First-principles data

## TiAu4Zn [C2/m]
r²SCAN results
elastic shear modulus: 35.5 GPa
modulus of elasticity in tension: 98.8 GPa
Poisson's coefficient ν: 0.39
mass per unit volume: 15 g/cm^3
bulk modulus B: 147 GPa
universal anisotropy index A^U: 4.2

## La2PtGe2 [C2/m]
r²SCAN results
elastic shear modulus: 37.8 GPa
modulus of elasticity in tension: 97.6 GPa
Poisson's coefficient ν: 0.29
mass per unit volume: 8.32 g/cm^3
bulk modulus B: 74.9 GPa
universal anisotropy index A^U: 0.50

## SrAg4Zn2 [I4/mmm]
r²SCAN results
elastic shear modulus: 19.8 GPa
modulus of elasticity in tension: 54.3 GPa
Poisson's coefficient ν: 0.38
mass per unit volume: 8.01 g/cm^3
bulk modulus B: 72.6 GPa
universal anisotropy index A^U: 0.98

## Ba3P6O6N8 [P-3]
r²SCAN results
elastic shear modulus: 58.5 GPa
modulus of elasticity in tension: 146 GPa
Poisson's coefficient ν: 0.25
mass per unit volume: 4.43 g/cm^3
bulk modulus B: 92.4 GPa
universal anisotropy index A^U: 1.0

## Ti2TaSi6 [C222]
r²SCAN results
elastic shear modulus: 144 GPa
modulus of elasticity in tension: 336 GPa
Poisson's coefficient ν: 0.16
mass per unit volume: 5.82 g/cm^3
bulk modulus B: 166 GPa
universal anisotropy index A^U: 0.16

## Ti3MoGa2 [Cmmm]
r²SCAN results
elastic shear modulus: 73.1 GPa
modulus of elasticity in tension: 188 GPa
Poisson's coefficient ν: 0.29
mass per unit volume: 6.73 g/cm^3
bulk modulus B: 149 GPa
universal anisotropy index A^U: 0.82

## BaZnIn3 [I4mm]
r²SCAN results
elastic shear modulus: 25.2 GPa
modulus of elasticity in tension: 63.4 GPa
Poisson's coefficient ν: 0.26
mass per unit volume: 6.63 g/cm^3
bulk modulus B: 43.3 GPa
universal anisotropy index A^U: 0.51

## V6RuIr [Amm2]
r²SCAN results
elastic shear modulus: 107 GPa
modulus of elasticity in tension: 280 GPa
Poisson's coefficient ν: 0.31
mass per unit volume: 9.40 g/cm^3
bulk modulus B: 247 GPa
universal anisotropy index A^U: 0.37